Computed values

r2SCAN ΔSCF predicts that an O atom (neighbours Ga at 1.79 Å (which has 4 O), In at 2.10 Å (5 O), In at 2.21 Å (5 O); 2.0 Å from the defect) at an O vacancy holding one H (charge -1; as H on metal; the missing O was bonded to 1 In, 1 Ga and 1 Zn; nearest metals Ga at 1.8 Å, Zn at 2.1 Å, In at 2.3 Å, Zn at 2.9 Å and Zn at 3.2 Å) in low-density amorphous InGaZnO₄ (5.24 g/cm³) (remark: not checked against measurements; a learned potential made the glass; it may ionize in a larger cell; metals trap two of the electrons, and in HSE06 such forms are almost never as stable as charge +1; without the cell's charged background, about 0.2 eV higher per unit of positive charge) has an O 1s chemical shift in binding energy, referenced to the average of all O sites in the defect-free film of -0.36 eV.